Formula & Space group & System & Functional & Remark & Result \\
\hline
stannite-type ZnCu$_{2}$SiTe$_{4}$ & - & silicon-site molybdenum (Mo$_{Si}$), 1 in every 5 substituted & PET-OMat-S+D3(BJ) (machine-learned potential) & - & energy of substitution 1.6 eV \\
Ni$_{7}$Pt$_{5}$ & C2/m & - & HISS & - & net spin moment 0.7 μB per atom \\
PdCs$_{2}$S$_{2}$(100) surface & Cmc2$_{1}$ & 7.4 Å thin film & DFT (r2SCAN) & - & theoretical bandgap 1.1 eV \\
AlAg$_{2}$ & Cm & - & DFT (r2SCAN) & - & lattice parameter along the a axis 10.40 Å; cell length b 2.913 Å; lattice parameter c 6.742 Å \\
Mg2ZrTiN4 & P2/m & neutral Zr vacancy, 48-atom cell, from the pure elements & DFT-LDA & doubtful: it includes the strain energy of another functional's geometry & formation energy E$_{f}$ 11.2 eV \\
Al$_{2}$FeMn(100) surface & I-4m2 & 3.6 Å thin film & DFT (PBEsol) & - & DOS within ~0.2 eV of E$_{F}$ 0.522 states/eV per atom; spin polarization P close to the Fermi level 44.63 %; max. atomic spin moment m$_{s}$ 2.513 μ_B \\
Sc$_{2}$SbTe(110) surface & P4/mmm & 11.6 Å thin film & BEEF-vdW & - & DOS within ~0.2 eV of E$_{F}$ 0.606 states/eV per atom \\
Sn$_{2}$Ni$_{2}$BaO$_{7}$ & I4/mmm & oxygen-site nitrogen (N$_{O}$) (6-fold site), 1 in every 14 substituted & DFT (PBEsol) & not the ground state; doubtful: the moment doesn't fit the electron count, so bands are partly filled on this k-mesh & DOS within ~0.4 eV of E$_{F}$ 0.318 states/eV per atom; spin polarization P close to the Fermi level 23.41 %; total spin moment m$_{s}$ of the cell 5.601 μ_B; max. atomic spin moment m$_{s}$ 1.139 μ_B \\